Task: estimate the rev-vdW-DF2//r²SCAN+rVV10 result for the reaction O-GeH3* + O3 → O-GeH2(OOOH)* (oxidant's insertion; following O-H* + Ge2H6 → O-GeH3* + GeH4; the grafted Ge is bonded to one O of the surface; GeH3 = germyl) on α-cristobalite SiO2(101) with single silanols (one OH per surface Si) at 4.9 per nm² (in-plane supercell area 1.63 nm²) (remark: not checked against measurements).
Answer: E_ads of the unreacted molecule (negative = bound) -0.29 eV, energy of the product relative to the separated reactants -2.74 eV and ΔE_rxn from the separated reactants to the product, at the most favourable site found -3.00 eV

Q: What does r²SCAN+rVV10 give for the etch step (*Ge)(*GeH)2Ge(CH3) + HF(g) → (*Ge)(*GeH)GeF(CH3) + *GeH2 (HF breaking the Ge-Ge chain bond) on Ge(110) with a monolayer of H (one on each outermost Ge atom) (A_cell = 1.36 nm²) (remark: not checked against measurements)?
A: The adsorption energy ΔE_ads of the unreacted species (more negative = more strongly bound) is -0.21 eV and the E(product) − E(separated reactants) is 0.70 eV.